Calculated properties

## ScInN2 (space group R3m), Sb substitutional on N (Sb_{N}) (site 1 of 8), 1/24 substitution
HSE06 results
calculated largest energy gap near the Fermi level: 1.029 eV
calculated energy gap between occupied and unoccupied states: 1.029 eV

## ZnIn2SnO6 (space group R3), Ge substituting for Sn, 1 in 7
DD-r²SCANH results
calculated largest energy gap near the Fermi level: 3.929 eV
calculated energy gap between occupied and unoccupied states: 3.929 eV

## Mo2S2SeTe (space group P-6m2), neutral Se-on-S antisite (site 2 of 2), 36-atom cell
HSE06+D3(BJ) results
calculated largest energy gap near the Fermi level: 0.732 eV
calculated energy gap between occupied and unoccupied states: 0.732 eV

## Sn3Ge2SiN8 (space group R3m), neutral N vacancy (site 4 of 4), 56-atom cell
HSE06 results
calculated largest energy gap near the Fermi level: 0.882 eV
calculated energy gap between occupied and unoccupied states: 0.159 eV
max. atomic spin moment ms: 0.117 Bohr magnetons

## Po2Bi2Se (space group R-3m), Br substituting for Se, 1 in 7
HSE06+D3(BJ) results
calculated largest energy gap near the Fermi level: 0.201 eV
calculated energy gap between occupied and unoccupied states: 0.000 eV

## K2RuO2F4 (space group C2/m)
DSH results
calculated largest energy gap near the Fermi level: 6.156 eV
calculated energy gap between occupied and unoccupied states: 6.156 eV

## CdZn5SeTe5 (space group P3m1), neutral Cd vacancy (V_{Cd}), periodic cell with 48 atoms
r²SCAN+D3(BJ) results
calculated largest energy gap near the Fermi level: 1.793 eV
calculated energy gap between occupied and unoccupied states: 0.000 eV

## HfSnO4 (space group Pmn2_1)
LDA results
calculated largest energy gap near the Fermi level: 2.260 eV
calculated energy gap between occupied and unoccupied states: 2.260 eV

## Be4FeSi (space group F-43m), Ru substitutional on Fe (Ru_{Fe}), 1/8 substitution
HSE06 results
calculated largest energy gap near the Fermi level: 1.310 eV
calculated energy gap between occupied and unoccupied states: 1.310 eV

## CoSb2O3Br2, S substitutional on O (S_{O}) (site 2 of 2) in a sheet, 1/12 substitution
HSE06 results
remark: not the ground state
calculated largest energy gap near the Fermi level: 3.287 eV
calculated energy gap between occupied and unoccupied states: 3.287 eV
total spin moment per cell: 12 Bohr magnetons
max. atomic spin moment ms: 2.627 Bohr magnetons

## PbZr3O7 (space group P2_1/m)
DD-RSH-CAM results
calculated largest energy gap near the Fermi level: 5.062 eV
calculated energy gap between occupied and unoccupied states: 5.062 eV

## chalcopyrite CuGaS2, Rh substitutional on Ga (Rh_{Ga}), 1/8 substitution
LDA results
remark: doubtful
calculated largest energy gap near the Fermi level: 0.218 eV
experiment: undoped CuGaS2 (I-42d): band gap = 2.33 eV